DFT results

transition-state theory on r2SCAN+rVV10 (no better than guessing on published processes) run on bare Mo(110) versus AlN(0001), with NH2 on three in four of the top Al atoms and NH3 on the rest, initial uptake of MoCl5 after the inhibitor 3-hexyne (100 Pa; a full layer wherever it stays), precursor partial pressure 10 Pa (remark: this method missed its lab check on sticking probabilities; first steps on ideal surfaces, not a film's selectivity; the limits are for a further step that takes 1 s or no time; this approach missed its lab check on selectivity; uptake on AlN may be too low; uptake on Mo(110) is rough) finished: lower limit of log10 of the uptake-rate ratio Mo(110)/AlN at 400 °C = 1.2, lower limit of log10 of the uptake-rate ratio Mo(110)/AlN at 550 °C = -1.4, upper limit of log10 of the uptake rate on Mo(110) over that on AlN at 400 °C = 3.6, upper limit of log10 of the uptake rate on Mo(110) over that on AlN at 550 °C = 3.8